First-principles data

Q: What does PBE0-D3(BJ)//ωB97X-D3(BJ) give for the splitting of a free GeF$_2$(OH)$_2$ molecule into neutral GeF(OH)$_2$ and F fragments (remark: not checked against measurements)?
A: The bond dissociation energy (BDE) at 0 K is 5.22 eV.

Q: What does rev-vdW-DF2//r²SCAN+rVV10 give for the etch step (*O)(*Si)(*SiH)SiH + H2O2(g) → (*Si)(*SiH)SiH(OH) + *OOH (H2O2 breaking the Si-O back bond; O inserted in one of its back bonds) on Si(100)-(2×1), with one H on each dimer atom (1.18 nm² cell) (remark: not checked against measurements)?
A: The reaction energy from separated reactants to product is 0.27 eV.

Q: What does optB88-vdW//rev-vdW-DF2 give for the surface reaction Co(cyclo[C(CHCH$_3$)CHCHCHCH])_ads → Co_ads + cyclo[C(CHCH$_3$)CHCHCHCH]_ads on Co(0001) (remark: this method puts whole depositions too far uphill)?
A: The reaction energy with each species adsorbed separately is -0.15 eV.

Task: estimate the DFT (r2SCAN) result for a Ga atom (bonded to 4 O at 1.81 to 1.88 Å) in amorphous In-Ga oxide (In:Ga = 1:1) (defect-free, quenched sample 4) (remark: such values missed their lab check; a learned potential made the glass).
Answer: gallium-71 quadrupolar coupling C_Q 22.8 MHz and electric field gradient asymmetry parameter 0.53

Q: What does PBE0-D3(BJ)/SMD//B3LYP-D4 with 12 explicit outer waters give for the acid ionization C$_2$H$_4$N$_3$⁺(aq) ⇌ H⁺(aq) + C$_2$H$_3$N$_3$(aq) (ligand, in any protonation state: 1,2,4-triazole) (remark: the method's mean absolute error on like measurements is 1.6 log units)?
A: The acid dissociation exponent at 25 °C is 2.2.

Q: What does PBEsol (partly with r²SCAN force constants) + T-matrix and Boltzmann transport give for As on the O site in bixbyite In$_2$O$_3$ (q = +1, As relaxed off-site, no electron–phonon scattering, defect density 1e20 cm⁻³) (remark: the same calculation in r2SCAN missed its lab check on dopants that give free carriers; the defect's scattering is probably a little low)?
A: The LTC at room temperature with the defect modelled solely by changes in interatomic force constants is 9.52 W m⁻¹ K⁻¹.

Q: What does DFT (PBEsol) give for the [11$\bar{2}$] symmetric tilt Σ33(714) GB in body-centred cubic Mo (remark: the same calculation in r2SCAN missed its lab check)?
A: The interfacial energy of the grain boundary is 2.192 J m-2.

Task: estimate the HISS result for C on the N site in wurtzite AlN (M$_{tot}$ = 1 μ_B at q = 0, M$_{tot}$ = 0 μ_B at q = -1) (remark: this level is far from its measurements; such values missed their lab check).
Answer: vertical optical emission energy, conduction band to defect, charge 0 before capture 3.54 eV, vertical photoionisation energy for electron release from charge state -1 5.30 eV, vertical emission energy for recombination of a valence band hole with the defect in charge state -1 1.32 eV and vertical hole photoionization energy of the defect in charge state 0 3.07 eV

Task: estimate the PBEsol (partly with r²SCAN force constants) + T-matrix and Boltzmann transport result for P on O's site in MgO in Fm-3m (neutral, 1 unpaired electron, 1e20 defects/cm³) (remark: the same calculation in r2SCAN missed its lab check; leaves out scattering by the defect's spin or reorientation; the change in the bonds probably reaches beyond the atoms calculated; sensitive to a small gap between the defect's levels).
Answer: mean phonon-defect scattering rate τ⁻¹ at 2 THz from the mass perturbation V$_M$ alone 0.037 ns⁻¹, mean phonon-defect scattering rate τ⁻¹ at 3 THz from the mass perturbation V$_M$ alone 0.20 ns⁻¹, mean phonon-defect scattering rate τ⁻¹ at 4 THz from the mass perturbation V$_M$ alone 0.67 ns⁻¹, mean phonon-defect scattering rate τ⁻¹ at 6 THz from the mass perturbation V$_M$ alone 4.4 ns⁻¹, mean phonon-defect scattering rate τ⁻¹ at 8 THz from the mass perturbation V$_M$ alone 10 ns⁻¹ and mean phonon-defect scattering rate τ⁻¹ at 12 THz from the mass perturbation V$_M$ alone 20 ns⁻¹

Task: estimate the TASK on r²SCAN+rVV10 geometries result for 2H-WS2 (P63/mmc) with As on 1.56% of the S sites (5.7×10²⁰ cm⁻³) (bulk layered crystal, periodic array of neutral dopants, at the undoped r2SCAN+rVV10 lattice, no spin-orbit coupling) (remark: the same calculation in HSE06 missed its lab check).
Answer: optical m* for p-type carriers 0.765 m₀ and bare plasma energy 1.02 eV

Q: What does harmonic transition-state theory on RPBE//rev-vdW-DF2 give for the reaction RhCp(CO)2* → Rh(CO)2* + (Cp)* on Rh(111) precovered with 1.3 (Cp) per nm² (supercell area of 1.57 nm²) (remark: it may split as it lands; DFT didn't follow the whole path; may be too fast, as any rise to the separated fragments isn't counted)?
A: The log10 of the forward rate constant in s⁻¹ at 200 °C is 4.2, the log10 of the forward rate constant in s⁻¹ at 300 °C is 5.7 and the log10 of the forward rate constant in s⁻¹ at 400 °C is 6.7.

Q: What does scalar-relativistic r²SCAN give for the Zn–Pb pair (neutral atoms, isolated) (lowest electronic state found, unrestricted calculation)?
A: The total spin squared ⟨S²⟩ at an interatomic distance of 0.8 Å is 0.00, the total spin squared ⟨S²⟩ at an interatomic distance of 0.9 Å is 0.00, the total spin squared ⟨S²⟩ at an interatomic distance of 1 Å is 2.01, the total spin squared ⟨S²⟩ at an interatomic distance of 1.1 Å is 2.01, the total spin squared ⟨S²⟩ at an interatomic distance of 1.2 Å is 2.01 and the total spin squared ⟨S²⟩ at an interatomic distance of 1.3 Å is 2.01.

Q: What does HSE06 on r²SCAN geometries give for an O atom (bonded to 4 In; 3.49 Å from the defect) at interstitial H (charge +1; as a hydroxyl; nearest metals In at 2.5 Å, In at 2.7 Å, Zn at 2.7 Å, In at 2.9 Å and In at 3.1 Å) in a-In–Ga–Zn–O with cation ratio In:Ga:Zn = 10:1:1 (remark: such values missed their lab check; a learned potential made the glass)?
A: The ¹⁷O NMR quadrupolar coupling parameter C_Q is -2.42 MHz.

Q: What does RPBE//r²SCAN+rVV10 give for the reaction HCl(g) → Cl(surface) + 1/2 H2(g) on TiN(111), with a full layer of O in the places of the next N, after adsorbing 9.7 Cl per nm² (0.93 nm² supercell) (remark: not checked against measurements; a rebuilt layer, which a real surface needn't reach)?
A: The mean energy change of the reaction on going from zero to this coverage is -0.22 eV.

Task: estimate the hybrid DFT (HSE06) result for Ir on the Si site in β-Si$_3$N$_4$ (each chemical potential set to the energy per atom of the pure element) (remark: a hybrid suits this metal reservoir poorly; not checked against measurements).
Answer: E$_{form}$ (E$_F$ at midgap) 7.62 eV, equilibrium charge state for a mid-gap Fermi level -1 e, E$_{form}$ at the VBM (q = +1) 6.14 eV, E$_{form}$ at the VBM (q = 0) 7.76 eV, E$_{form}$ at the VBM (q = -1) 10.51 eV and E$_{form}$ at the VBM (q = -3) 18.43 eV

Task: estimate the hybrid DFT (HSE06) result for W$_{i}$ diffusion in diamond-cubic Ge in Fd$\bar{3}$m (path: the lowest for long-range travel, charge 0) (remark: a change of spin could lower the barrier).
Answer: migration barrier 0.65 eV